Calculated properties

Compound  Symmetry  System  Functional  Remark  Result
bare CoSi2(111), ending in a Si-Co-Si trilayer  -  S atom (in F3S; bonded to 3 F, and to Co of the surface) of reacted SF6 (split into F3S (on Co) and 3 × F (on Si)), coverage 0.91 per nm²  r2SCAN ΔSCF on r2SCAN+rVV10 geometries  not checked against measurements; other products may be lower  core-level S 2p3/2 binding-energy shift (relative to S bonded to 6 F in gaseous SF6, after adding the adsorbate-free surface's work function) -7.28 eV; initial-state part of the S 2p3/2 shift (relative to S bonded to 6 F in gaseous SF6, after adding the adsorbate-free surface's work function) -2.90 eV; final-state (screening) part of the S 2p3/2 shift (relative to S bonded to 6 F in gaseous SF6, after adding the adsorbate-free surface's work function) -4.38 eV
isolated neutral Li–Lu diatomic system  -  lowest electronic state found, spin-unrestricted  scalar-relativistic PBE0  unlike r2SCAN's  net number of unpaired spins (0.35 Å apart) 2
substrate-free HfO2 film 6 cation layers thick, cut parallel to the (101) plane of the tetragonal P42/nmc crystal  -  indexed on a 3.6 × 3.6 × 5.2 Å cell, with 2 H2O taken up on each face per 45 Å² cell  LDA on r2SCAN+rVV10 geometries  not checked against measurements; sensitive to the arrangement of H  magnitude of the difference between its faces' vacuum levels 0.07 eV
InGaZnO4 (R3m) with Nb on 11.1% of the Ga sites (1.4×10²¹ cm⁻³)  -  crystal with Ga and Zn in separate layers, periodic array of neutral dopants, at the undoped r2SCAN lattice, site symmetry m, no spin-orbit coupling  LAK on r2SCAN geometries  not checked against measurements; another form is close in energy, and other methods may prefer it  band velocity relative to the undoped band's (corrected for the array's band folding, at the Fermi surface) 0.94; spectral weight kept by the unfolded band (at the Fermi surface) 92 %; share of the band on Nb (at the Fermi surface) 4.1 %; share of the band on the replaced atom before doping (at the Fermi surface) 1.9 %
ruthenium silicide (RuSi)  Pm-3m  carbon at an interstitial site (C_i)  LAK + defect scattering theory  not checked against measurements; may not be converged with the cell's size  residual resistivity in the dilute limit 16.8 μΩ cm per at.%
melt-quenched amorphous InGaZnO4 (quench rate 3 K/ps)  -  O atom (bonded to 1 In, 1 Ga and 2 Zn; 2.92 Å from the defect) at an O vacancy (charge +2; the missing O was bonded to 1 In, 1 Ga and 2 Zn; nearest metals Zn at 2.1 Å, Zn at 2.2 Å, Ga at 2.2 Å, In at 2.3 Å and Ga at 2.9 Å)  HSE06 on r2SCAN geometries  such values missed their lab check; a learned potential made the glass  quadrupole coupling C_Q of ¹⁷O 2.99 MHz
an intermediate of the gas-phase ligand exchange AlCl3 + BH3 → AlHCl2 + BH2Cl  -  singlet, with both the old and the new bonds  ωB97X-D3(BJ)  -  B-Cl distance (bond that the reaction forms) 2.02 Å; B-Cl Mayer bond order (bond that the reaction forms) 0.63
Rh  Fm-3m  suspended (111)-oriented film, 1.1 nm in thickness,, 5 atomic layers, with 8 H atoms/nm² adsorbed in an ordered layer on the top face, 300 K, current along [10-1]  RPBE on rescaled r2SCAN geometries  not checked against measurements; functionals differ widely on its moments  ballistic conductance per width (Fermi level shifted by -0.2 eV) 24.1 G₀/nm; ballistic conductance per width (Fermi level shifted by -0.1 eV) 23.9 G₀/nm; ballistic conductance per width (Fermi level shifted by +0.1 eV) 22.8 G₀/nm; ballistic conductance per width (Fermi level shifted by +0.2 eV) 22.6 G₀/nm